DFT results

Formula & Functional & Work of interfacial separation [J m⁻²] & Minimum distance across the interface d_min [Å] & Interfacial dipole shift [eV] \\
\hline
Y3TaO7(010) (C222_1)/BN(110) (F-43m) & r2SCAN+rVV10 & 1.21 & 1.40 & -0.620 \\